Compound, Space group, Theory, Electron effective mass [m_e]
Sr2NiPtO6, P-3m1, PBEsol, 1.20